Relaxed structures from a DFT study of the aqueous cleavage of the Si-N bond of Si(CH3)(NH2)2-NHSiH3 (a cluster model of SiCN) by HO2⁻ (keeping its O-O bond); 3 further explicit waters

They can include metastable forms and fragments. Learned potentials proposed many of the starting structures.

The reactants' complex (1 C, 18 H, 3 N, 5 O and 2 Si atoms, charge -1, singlet), relaxed in B3LYP-D4 in a continuum of water:
29
pbc="F F F"
C -3.231 -0.877 -0.037
Si -1.633 0.012 -0.387
N -0.876 -0.509 -1.872
N -1.815 1.731 -0.622
N -0.533 -0.264 0.905
Si -0.7 -0.984 2.456
O 2.101 0.367 -0.312
O 1.927 -0.341 -1.584
O 2.805 -1.581 1.309
O 0.891 2.706 -0.829
O 4.52 1.373 -0.524
H -3.7 -0.513 0.892
H -3.072 -1.964 0.063
H -3.942 -0.71 -0.863
H -0.969 -1.502 -2.093
H -1.117 0.022 -2.71
H -2.355 2.026 -1.437
H -2.161 2.247 0.189
H 0.437 -0.021 0.639
H -2.101 -0.846 2.927
H 0.202 -0.318 3.432
H -0.368 -2.438 2.484
H 0.934 -0.379 -1.686
H 2.197 -2.312 1.127
H 2.519 -0.842 0.685
H 1.378 1.859 -0.626
H -0.059 2.436 -0.791
H 5.124 0.652 -0.291
H 3.598 0.97 -0.444

The products' complex (1 C, 18 H, 3 N, 5 O and 2 Si atoms, charge -1, singlet), relaxed in B3LYP-D4 in a continuum of water:
29
pbc="F F F"
C 1.071 -1.581 1.04
Si 0.552 0.192 1.409
N -1.07 -0.629 2.463
N 0.999 0.942 2.905
N -1.408 -0.931 -1.886
Si -0.276 -2.114 -2.442
O 1.959 0.816 0.499
O 2.074 2.273 0.492
O 0.234 2.732 -1.222
O -0.644 0.859 0.441
O -0.832 1.521 -3.332
H 0.239 -2.155 0.602
H 1.927 -1.645 0.352
H 1.352 -2.088 1.978
H -0.787 -1.235 3.238
H -1.653 -1.194 1.841
H 1.697 1.68 2.878
H 0.339 1.1 3.662
H -1.206 -0.448 -1.001
H -0.618 -2.459 -3.846
H 1.076 -1.511 -2.387
H -0.244 -3.389 -1.671
H -2.399 -1.173 -1.924
H -1.681 0.094 2.854
H -0.338 1.562 -0.212
H 1.376 2.537 -0.221
H -0.424 2.019 -2.559
H -1.096 0.662 -2.93
H -0.221 3.562 -1.021

An intermediate (1 C, 18 H, 3 N, 5 O and 2 Si atoms, charge -1, singlet), relaxed in B3LYP-D4 in a continuum of water:
29
pbc="F F F"
C 1.014 1.568 0.495
Si -0.029 -0.009 0.435
N -1.671 0.074 -0.204
N -0.635 0.001 2.178
N 0.873 -1.505 0.632
Si 2.196 -2.038 -0.317
O 0.573 -0.066 -1.488
O -0.176 -0.958 -2.366
O -1.989 -2.28 2.708
O -2.071 2.651 -1.258
O 0.234 2.184 -2.855
H 1.624 1.559 1.414
H 1.694 1.714 -0.358
H 0.352 2.448 0.551
H 0.378 -1.761 -2.37
H -1.808 -0.372 -1.109
H -1.263 0.786 2.37
H 0.125 0.089 2.856
H 0.748 -1.987 1.521
H 1.825 -2.569 -1.664
H 2.828 -3.184 0.399
H 3.261 -1.023 -0.537
H -2.407 -0.234 0.429
H -2.284 -2.219 3.628
H -1.483 -1.408 2.536
H -1.298 2.645 -1.862
H -1.986 1.767 -0.804
H 0.967 2.777 -2.637
H 0.409 1.352 -2.323

An intermediate (1 C, 18 H, 3 N, 5 O and 2 Si atoms, charge -1, singlet), relaxed in B3LYP-D4 in a continuum of water:
29
pbc="F F F"
C -0.68 -1.966 -1.824
Si -0.91 -0.316 -0.952
N -1.372 -0.196 0.731
N -0.526 1.176 -1.784
N 1.11 -0.344 -0.339
Si 1.743 -1.792 0.476
O -2.655 -0.278 -1.442
O -3.362 0.847 -0.829
O 0.579 0.268 3.301
O 1.491 1.774 1.427
O -0.329 3.246 0.209
H 0.238 -1.966 -2.434
H -0.599 -2.791 -1.097
H -1.528 -2.198 -2.486
H -0.694 -0.065 1.478
H -2.092 -0.846 1.045
H -1.188 1.455 -2.506
H 0.421 1.344 -2.114
H 1.677 -0.17 -1.176
H 2.216 -2.735 -0.562
H 2.875 -1.414 1.355
H 0.676 -2.416 1.284
H -2.918 0.882 0.052
H 1.005 0.876 2.593
H 1.283 -0.335 3.578
H 2.398 2.096 1.523
H 1.272 0.499 0.286
H 0.395 2.766 0.718
H -0.523 2.599 -0.512

A reactant or product on its own (1 C, 8 H, 2 N, 2 O and 1 Si atoms, singlet), relaxed in B3LYP-D4 in a continuum of water:
14
pbc="F F F"
C -0.776 -1.155 0.991
Si 0.158 -0.104 -0.21
N 0.745 -0.946 -1.577
N 1.45 0.692 0.564
O -0.954 0.992 -0.935
O -1.648 1.757 0.095
H -1.23 -0.547 1.789
H -0.108 -1.897 1.456
H -1.584 -1.697 0.473
H 1.622 -0.663 -2.011
H 0.104 -1.325 -2.271
H 2.043 1.358 0.072
H 1.409 0.901 1.559
H -1.232 2.634 0.005
